Calculated properties

Crystal, Space group, System, Theory, Mean outward relaxation of the nearest neighbours around the defect [Å], Displacement d_max of the most displaced host atom [Å]
CdZn4Se2Te3, "Cm, #8", "Va_Se^0 (next to 2 Cd and 2 Zn), cell size N_atoms = 30", PBEsol, -0.324, 0.809
Mg8YAg4, "C2/m, #12", "Va_Ag^0, cell size N_atoms = 26", r²SCAN, -0.025, 0.143
LaPtPdAl2, "P4/nmm, #129", "Va_Al^0 (5-fold site), cell size N_atoms = 30", r²SCAN, -0.077, 0.224
Ga3N2As, "P3m1, #156", "Va_As^0 (site 1 of 2), cell size N_atoms = 36", r²SCAN, -0.442, 0.669
V2CuAl, "P4/mmm, #123", "Al_Cu^0, cell size N_atoms = 32", r²SCAN, 0.022, 0.086
Mn2PtNi9, "Cmmm, #65", "Pt_Ni^0 (site 4 of 4), cell size N_atoms = 24", r²SCAN, 0.046, 0.069
K2As3, "Fmmm, #69", "Va_K^0 (10-fold site), cell size N_atoms = 30", r²SCAN, 0.026, 0.131
Ca2ScRh7P3, "I-4m2, #119", "Va_Ca^0, cell size N_atoms = 26", r²SCAN, -0.024, 0.059
CrCo2Zn2, "I4/mmm, #139", "Co_Cr^0, cell size N_atoms = 25", r²SCAN, -0.031, 0.072
Li2BF5, "I41/amd, #141", "Va_F^0 (4-fold site), cell size N_atoms = 32", r²SCAN, 0.093, 0.094
In6P2As3Sb, "Pmm2, #25", "Va_In^0 (site 4 of 4), cell size N_atoms = 24", r²SCAN, -0.377, 0.442
In3Ga3As4Sb2, Pm, "neutral Ga vacancy (site 3 of 3), 24-atom cell", r²SCAN, -0.508, 2.097
AgAuSn, "F-43m, #216", "Va_Sn^0, cell size N_atoms = 24", r²SCAN, 0.049, 0.073
Ti4SnC2Se, "P-6m2, #187", "Va_C^0, cell size N_atoms = 32", r²SCAN, 0.079, 0.080
MgVRuCo, "F-43m, #216", "Ru_Mg^0, cell size N_atoms = 32", r²SCAN, -0.029, 0.041
Fe2Ni7, "P-62m, #189", "Ni_Fe^0, cell size N_atoms = 27", PBEsol, -0.001, 0.030
RuCuZn2, "P4/mmm, #123", "Va_Cu^0, cell size N_atoms = 32", r²SCAN, -0.028, 0.075
Co4ZnGa3, P4/mmm, "neutral Ga-on-Co antisite (next to 4 Ga and 4 Zn), 32-atom cell", PBEsol, 0.103, 0.146
Mg2YAg, "Cmcm, #63", "Va_Mg^0, cell size N_atoms = 32", r²SCAN, -0.017, 0.073
TaNi6Cu5, "P2/m, #10", "Va_Cu^0 (next to 3 Cu, 8 Ni and 1 Ta), cell size N_atoms = 24", r²SCAN, -0.026, 0.111
Cd5S2SeTe2, Cm, "neutral S vacancy (site 1 of 2), 30-atom cell", HSE06, -0.126, 0.654
MgCo6GaC2, "Fm-3m, #225", "Va_Ga^0, cell size N_atoms = 40", r²SCAN, 0.134, 0.134
MgPd2Au5, "Pbam, #55", "Va_Pd^0, cell size N_atoms = 32", r²SCAN, -0.030, 0.059
FePtNi2, "P4/mmm, #123", "Va_Pt^0, cell size N_atoms = 32", r²SCAN, -0.056, 0.102
GaAlO3, "Cm, #8", "Va_O^0 (site 1 of 9), cell size N_atoms = 30", HSE06, -0.126, 0.257
Th3N4, "R-3m, #166", "Va_Th^0 (4-fold site), cell size N_atoms = 28", r²SCAN, 0.273, 0.806
Zr6NO, "R-3, #148", "Va_Zr^0, cell size N_atoms = 32", r²SCAN, 0.063, 0.093
Y2Sc2GaN5, "R3m, #160", "Va_Y^0 (site 2 of 2), cell size N_atoms = 30", r²SCAN, 0.161, 0.172
CrNi14Ga, "P4/mmm, #123", "Ga_Ni^0 (site 2 of 5), cell size N_atoms = 32", r²SCAN, 0.028, 0.034
La2NiAu3Ge4, "P-4m2, #115", "Va_Ge^0 (site 1 of 3), cell size N_atoms = 30", r²SCAN, -0.016, 0.102
Al5As4Sb, "Imm2, #44", "Sb_Al^0 (next to 4 As), cell size N_atoms = 30", r²SCAN, 0.283, 0.342
YAgHfS4, "Imma, #74", "S_Hf^0, cell size N_atoms = 28", r²SCAN, -0.082, 0.085